Computed values

[PBEsol] ZrVRh6 (P4/mmm, No. 123), neutral point defect Rh_V, 32-atom cell, from the pure elements: defect formation energy = 2.16 eV
[PBEsol] Sc9Al3N2 (P-3m1), neutral Sc vacancy (14-fold site), 28-atom cell, from the pure elements: defect formation energy = 2.86 eV
[r2SCAN+rVV10] Pb2AlTaO6 (Fm-3m, No. 225), neutral point defect O_i, 30-atom cell, from the pure elements: defect formation energy = 1.98 eV
[PBEsol] Ag5BiTe6 (C2/m), neutral Te interstitial, 36-atom cell, from the pure elements (remark: doubtful): defect formation energy = 1.02 eV
[HSE06] Ta3WCu4Al4 (Cm, No. 8), neutral point defect Cu_Al (next to 2 Al, 4 Cu and 6 Ta), 36-atom cell, from the pure elements (remark: doubtful: it includes the strain energy of another functional's geometry): defect formation energy = 1.27 eV
[PBEsol] ordered Cd0.25Zn0.75Te (P1, No. 1), neutral point defect Cd_Zn (site 2 of 3), 32-atom cell, from the pure elements: defect formation energy = 0.04 eV
[r2SCAN+rVV10] CaMoO4 (I41/amd, No. 141), neutral point defect V_Mo, 48-atom cell, from the pure elements: defect formation energy = 16.45 eV
[PBEsol] Zr5Ge3N (P63/mcm), neutral N vacancy, 36-atom cell, from the pure elements: defect formation energy = 3.28 eV
[MS1] TaFeAs (Pnma, No. 62), neutral point defect Ta_Fe, 24-atom cell, from the pure elements (remark: doubtful: it includes the strain energy of another functional's geometry): defect formation energy = 1.81 eV
[r2SCAN+SOC] Sc5TiAs6 (C2/m, No. 12), neutral point defect V_As (site 1 of 2), 36-atom cell, from the pure elements (remark: doubtful: it includes the strain energy of another functional's geometry): defect formation energy = 3.48 eV
[PBEsol] SrLaCuSe3 (P-1), neutral Cu vacancy, 36-atom cell, from the pure elements (remark: doubtful: it relaxed to a cell whose proportions differ from the given one's by over 8%): defect formation energy = 0.75 eV
[SevenNet-0 (machine-learned potential)] MgB2C2 (Pnnm, No. 58), neutral point defect V_Mg, 60-atom cell, from the pure elements: defect formation energy = 1.03 eV
[HSE06] YRh3Sn2 (P6mm, No. 183), neutral point defect Rh_Sn, 36-atom cell, from the pure elements (remark: doubtful: it includes the strain energy of another functional's geometry): defect formation energy = 2.64 eV
[LDA] Sr2CaPd3Sb4 (P-4m2, No. 115), neutral point defect Pd_Sb (site 2 of 3), 30-atom cell, from the pure elements (remark: doubtful: it includes the strain energy of another functional's geometry): defect formation energy = 0.90 eV
[PBEsol] YSc2In3N6 (P4/mmm, No. 123), neutral point defect V_In (site 1 of 2), 48-atom cell, from the pure elements: defect formation energy = 4.58 eV
[HSE06] MgCu6Al (P-6m2), neutral Mg-on-Cu antisite (site 1 of 2), 24-atom cell, from the pure elements (remark: doubtful: it includes the strain energy of another functional's geometry): defect formation energy = 0.72 eV
[SevenNet-0 (machine-learned potential)] Nb2Pt3S8Se2 (P-3m1, No. 164), neutral point defect S_Nb, 45-atom cell, from the pure elements (remark: doubtful: it includes the strain energy of another functional's geometry): defect formation energy = 3.59 eV
[TM] MgSc2In (Pmmm, No. 47), neutral point defect V_In, 32-atom cell, from the pure elements (remark: doubtful: it includes the strain energy of another functional's geometry): defect formation energy = 2.76 eV
[PET-OMat-S (machine-learned potential)] Pt2Cu2Al (R-3m, No. 166), neutral point defect V_Cu, 35-atom cell, from the pure elements: defect formation energy = 1.14 eV
[MACE-MPA-0 (machine-learned potential)] Hf3Nb3TiC7 (Cm), neutral Hf vacancy (site 1 of 3), 42-atom cell, from the pure elements: defect formation energy = 6.89 eV
[AM05] Ti2WPd3Ge3 (Amm2), neutral Pd vacancy (site 1 of 2), 36-atom cell, from the pure elements (remark: doubtful: it includes the strain energy of another functional's geometry): defect formation energy = 1.53 eV
[LDA] La2CN3Cl (Cmmm), neutral C interstitial, 28-atom cell, from the pure elements (remark: doubtful: it includes the strain energy of another functional's geometry): defect formation energy = 2.15 eV
[r2SCAN] MgCdZnO3 (C2/m, No. 12), neutral point defect Cd_Mg, 36-atom cell, from the pure elements: defect formation energy = 3.37 eV
[SOGGA11] Co3Cu3Al8 (P-1, No. 2), neutral point defect V_Co (13-fold site), 28-atom cell, from the pure elements (remark: doubtful: it includes the strain energy of another functional's geometry): defect formation energy = 0.82 eV